## non-crystalline TiSi2O6, one HCl molecule
rev-vdW-DF2 on r2SCAN+rVV10 geometries results
remark: not checked against measurements; a learned potential made the glass; for the intact gas, which may also react with the glass; in some cells counted from a lower form of the glass
median of ETS − E_gas for permeation over 5 cells (TS: highest point of the easiest path through the glass, gas: free-gas reference state): 1.43 eV
5-cell median of the bottleneck energy on the easiest diffusion path through the glass, relative to the most stable site: 1.92 eV